Simulation summary

crystal  case  theory  remark  ¹⁷O quadrupole coupling constant (C_Q) [MHz]
amorphous InGaZnO₄ quenched at 3 K/ps  O atom (bonded to 1 Ga and 2 Zn; 3.88 Å from the defect) at an O vacancy holding one H (charge +1; as H on metal; the missing O was bonded to 1 Ga and 3 Zn; nearest metals Ga at 1.8 Å, Zn at 1.9 Å, Zn at 2.9 Å, Zn at 3.1 Å and Ga at 3.3 Å)  HSE06 on r²SCAN geometries  such values missed their lab check; a learned potential made the glass; includes a lasting rearrangement of the glass  3.21